DFT results

bare Rh(111), surface Rh atom (bonded to 9 Rh, and to N of the adsorbate; 0.1 Å above the adsorbate-free surface's top heavy atom; one of 3 alike) beside the adsorbed product of the step NMe2* → NMe* + CH3* (earlier: NMe2 is adsorbed alone), coverage 1.01 per nm² / RPBE ΔSCF on r²SCAN+rVV10 geometries (remark: its lab check passed, but had no case like this; the product may have lower forms) / Rh 3d5/2 core-level binding energy relative to E$_F$ (calibrated against one experimental peak) 307.18 eV / Rh 3d5/2 core-level shift with respect to the substrate line -0.04 eV